Q: What does HSE06 ΔSCF on r2SCAN+rVV10 geometries give for a surface N atom (bonded to 2 H and Si, and to Hf of the adsorbate; donating an H bond to N; 0.1 Å above the adsorbate-free surface's top heavy atom; one of 2 alike) beside the adsorbed product of the step N-HfCl(NH2)2* + NH3 → N-Hf(NH2)3* + HCl (earlier: HfCl4 binds at N-H and loses Cl as HCl, then NH3 replaces the grafted group's Cl with NH2, releasing HCl (twice)) on β-Si3N4(0001) with 6.0 NH2 and 6.0 NH per nm² (coverage 0.67 per nm²) (remark: its lab check passed, but had no case like this; the product may have lower forms)?
A: The N 1s XPS peak position on a binding-energy scale zeroed at the adsorbate-free surface's vacuum level and calibrated with one measured line is 402.47 eV and the ΔBE(N 1s) vs. the substrate peak is 2.03 eV.

Q: What does PBEsol ΔSCF on r2SCAN+rVV10 geometries give for an N atom (bonded to 3 H, and to Mo of the surface) of intact adsorbed NH3 on bare Mo(110) (coverage 0.89 per nm²)?
A: The N 1s BE (vs. EF, one-point calibration to experiment) is 400.06 eV.

Task: estimate the r2SCAN ΔSCF on r2SCAN+rVV10 geometries result for an N atom (in C8H25N4Sn; bonded to 2 C and Sn; one of 2 alike) of reacted Sn(NMe2)4 (turned into C8H25N4Sn (with H from the slab, on O)) on amorphous SiO2 with 4.1 OH per nm² (coverage 0.69 per nm²) (remark: its lab check passed, but had no case like this; one small patch, and a learned potential made the glass; the surface is metastable, as it has a lower form; other products may be lower).
Answer: N 1s XPS peak position on a binding-energy scale zeroed at the adsorbate-free surface's vacuum level and calibrated with one measured line 403.22 eV

Task: estimate the r2SCAN ΔSCF on r2SCAN+rVV10 geometries result for an N atom (in C2H6N; bonded to 2 C, and to 2 Ir of the surface) of the adsorbed product of the step SiMe3* → SiMe2* + Me* (earlier: SiMe3(NMe2) dissociates at its bond to NMe2) on bare Ir(111) (coverage 0.98 per nm²) (remark: its lab check passed, but had no case like this; the product may have lower forms).
Answer: N 1s BE (vs. EF, one-point calibration to experiment) 398.66 eV

Task: estimate the LAK ΔSCF on r2SCAN geometries result for an N atom (bonded to 1 C at 1.37 Å, 2 Ti at 2.00 to 2.14 Å and 1 Hf at 2.44 Å; bonded to the added C; 1.2 Å outside the electrode's outer plane) at C on O's site (in the electrode's outer plane) in a stack of TiN(001)/a-HfO2/TiN(001) stack with 5.2 extra O atoms per nm² (remark: atoms' shifts narrowly missed their lab check; one small model of the interface; the stack has a lower, rebuilt form; includes a wider rearrangement of the stack; atoms move off their sites).
Answer: N 1s BE (vs. EF, calibrated to one measured line) 396.80 eV and shift in the nitrogen 1s binding energy from its average in the interior of the electrode in the structure without the defect -0.44 eV

Task: estimate the r2SCAN ΔSCF on r2SCAN+rVV10 geometries result for an N atom (in C6H18N3Sn; bonded to 2 C and Sn) of reacted Sn(NMe2)4 (split into C6H18N3Sn (on Ti) and C2H6N (on Ti)) on pristine TiN(100) (θ = 0.86 nm⁻²) (remark: its lab check passed, but had no case like this; other products may be lower; the hole is probably overscreened in this small cell; a charge-transfer final state, so the main line may lie higher).
Answer: N 1s BE (vs. EF, one-point calibration to experiment) 398.53 eV, ΔBE(N 1s) vs. the substrate peak 1.31 eV and ΔBE_final(N 1s) vs. substrate peak 1.63 eV

Task: estimate the HSE06 ΔSCF on r2SCAN+rVV10 geometries result for an N atom (bonded to 2 C and Si, and to Hf of the surface) of intact adsorbed SiMe3(NMe2) on amorphous HfO2 with 6.7 OH per nm² (coverage 0.84 per nm²) (remark: its lab check passed, but had no case like this; one small patch, and a learned potential made the glass).
Answer: N 1s XPS peak position on a binding-energy scale zeroed at the adsorbate-free surface's vacuum level and calibrated with one measured line 403.53 eV

Task: estimate the HSE06 ΔSCF on r2SCAN+rVV10 geometries result for an N atom (bonded to 2 C and Hf; one of 2 alike) of intact adsorbed HfCp(NMe2)3 on amorphous InGaZnO4 with 6.9 OH per nm² (coverage 0.86 per nm²) (remark: its lab check passed, but had no case like this; one small patch, and a learned potential made the glass; the surface is metastable, as it has a lower form).
Answer: N 1s XPS peak position on a binding-energy scale zeroed at the adsorbate-free surface's vacuum level and calibrated with one measured line 402.62 eV

Q: What does PBEsol ΔSCF on r2SCAN+rVV10 geometries give for an N atom (bonded to 2 H and C, and to Ru of the surface) of intact adsorbed tBuNH2 on clean Ru(0001) (θ = 0.99 nm⁻²) (remark: its lab check passed, but had no case like this)?
A: The N 1s BE (vs. EF, one-point calibration to experiment) is 399.52 eV.

Q: What does r2SCAN ΔSCF on r2SCAN+rVV10 geometries give for an N atom (in C11H24N3Zr; bonded to H, 2 C and Zr) of reacted ZrCp(NMe2)3 (turned into C11H24N3Zr (with H from the slab, on O)) on Si(100)-(2×1), with one OH and one H on each dimer, and every OH on the same side of the row (coverage 0.85 per nm²) (remark: its lab check passed, but had no case like this; other products may be lower)?
A: The N 1s XPS peak position on a binding-energy scale zeroed at the adsorbate-free surface's vacuum level and calibrated with one measured line is 404.70 eV.

Q: What does RPBE ΔSCF on r2SCAN+rVV10 geometries give for bare θ-TaN(0001), ending in Ta (remark: its lab check passed, but had no case like this)?
A: The N 1s core-level binding energy of interior atoms in the bulk, relative to EF and calibrated against one experimental line is 398.02 eV.

Task: estimate the r2SCAN ΔSCF on r2SCAN+rVV10 geometries result for an N atom (in C2CoNO3; bonded to O and Co) of reacted Co(CO)3(NO) (split into C2CoNO3 (on Rh) and CO (on Rh)) on clean Rh(111) (θ = 1.01 nm⁻²) (remark: its lab check passed, but had no case like this; other products may be lower).
Answer: N 1s BE (vs. EF, one-point calibration to experiment) 400.14 eV

Q: What does HSE06 ΔSCF on r2SCAN+rVV10 geometries give for a surface N atom (bonded to H and 3 Al; level with the adsorbate-free surface's top heavy atom) beside reacted H2S (split into SH (on Al) and H (on N)) on pristine AlN(10-10) (θ = 1.08 nm⁻²) (remark: its lab check passed, but had no case like this; other products may be lower)?
A: The N 1s XPS peak position on a binding-energy scale zeroed at the adsorbate-free surface's vacuum level and calibrated with one measured line is 402.31 eV and the ΔBE(N 1s) vs. the substrate peak is 1.18 eV.

Q: What does r2SCAN ΔSCF on r2SCAN+rVV10 geometries give for an N atom (in C6H18HfN3; bonded to 2 C and Hf) of the adsorbed product of the step O-H* + Hf(NMe2)4 → O-Hf(NMe2)3* + HNMe2 on (-111)-oriented monoclinic ZrO2 after surface hydroxylation (4.5 × 10¹⁴ OH/cm² in bridging sites) (θ = 0.75 nm⁻²) (remark: its lab check passed, but had no case like this; the product may have lower forms)?
A: The N 1s XPS peak position on a binding-energy scale zeroed at the adsorbate-free surface's vacuum level and calibrated with one measured line is 402.24 eV.

Task: estimate the PBEsol ΔSCF on r2SCAN+rVV10 geometries result for an N atom (bonded to 2 C, and to 2 W of the surface) of intact adsorbed imidazole on clean W(110) (θ = 0.88 nm⁻²) (remark: its lab check passed, but had no case like this).
Answer: N 1s BE (vs. EF, one-point calibration to experiment) 398.83 eV

Q: What does r2SCAN ΔSCF on HSE06 geometries give for an N atom (bonded to 3 Ge at 1.84 to 1.89 Å; 0.7 Å into the amorphous GeO2 from the interface) in a stack of nitrided GeO2 on Ge(001) (remark: atoms' shifts narrowly missed their lab check; one small model of the interface)?
A: The binding energy of the nitrogen 1s core level with respect to the top of the germanium valence band, calibrated on one measured line is 397.70 eV.